Calculated properties

amorphous indium-gallium oxide (1:2 In:Ga), O atom (bonded to 2 In and 1 Ga; 3.00 Å from the defect) at an O vacancy (charge 0; the missing O was bonded to 1 In and 2 Ga; nearest metals Ga at 1.2 Å, In at 2.2 Å, Ga at 2.6 Å, Ga at 2.8 Å and Ga at 3.5 Å)
functional: HSE06 on r2SCAN geometries
remark: such values missed their lab check; a learned potential made the glass
quadrupole coupling C_Q of ¹⁷O: 4.60 MHz

amorphous indium-gallium oxide (1:5 In:Ga), O atom (bonded to 1 In and 2 Ga at 1.88 to 2.14 Å), sample 8, generated by quenching, no defect introduced
functional: HSE06 on r2SCAN geometries
remark: such values missed their lab check; a learned potential made the glass
quadrupole coupling C_Q of ¹⁷O: 5.65 MHz

amorphous indium gallium zinc oxide with an atomic ratio of In:Ga:Zn = 2:3:1, O atom (neighbours Ga at 1.91 Å (which has 4 O), In at 2.10 Å (5 O), In at 2.17 Å (6 O), Zn at 2.19 Å (5 O); 2.64 Å from the defect) at an O vacancy holding one H (charge -1; as H on metal; the missing O was bonded to 1 In, 2 Ga and 1 Zn; nearest metals Ga at 1.6 Å, Ga at 1.8 Å, Zn at 2.5 Å, In at 2.8 Å and Ga at 3.3 Å)
functional: r2SCAN
remark: such values missed their lab check; a learned potential made the glass; metals trap two of the electrons, and in HSE06 such forms are almost never as stable as charge +1
quadrupole coupling C_Q of ¹⁷O: 3.06 MHz
field-gradient asymmetry η: 0.42

amorphous indium-zinc oxide (2:1 In:Zn), O atom (bonded to 3 In; 3.30 Å from the defect) at interstitial H (charge +1; as a hydroxyl; nearest metals In at 2.6 Å, In at 2.6 Å, In at 2.9 Å, In at 3.4 Å and In at 3.5 Å)
functional: HSE06 on r2SCAN geometries
remark: such values missed their lab check; a learned potential made the glass
quadrupole coupling C_Q of ¹⁷O: 4.44 MHz

amorphous Ga-Zn oxide (Ga:Zn = 2:1), O atom (bonded to 2 Ga and 1 Zn; 3.57 Å from the defect) at interstitial H (charge +1; as a hydroxyl; nearest metals Ga at 2.3 Å, Ga at 2.4 Å, Ga at 2.6 Å, Ga at 3.3 Å and Ga at 3.3 Å)
functional: LAK on r2SCAN geometries
remark: such values missed their lab check; a learned potential made the glass
quadrupole coupling C_Q of ¹⁷O: 4.77 MHz

amorphous gallium-zinc oxide (5:1 Ga:Zn), O atom (bonded to 2 Ga and 1 Zn; 3.00 Å from the defect) at an O vacancy holding one H (charge +1; as H on metal; the missing O was bonded to 3 Ga; nearest metals Ga at 1.8 Å, Ga at 2.1 Å, Ga at 2.9 Å, Ga at 3.1 Å and Ga at 3.7 Å)
functional: LAK on r2SCAN geometries
remark: such values missed their lab check; a learned potential made the glass; includes a lasting rearrangement of the glass
quadrupole coupling C_Q of ¹⁷O: 5.36 MHz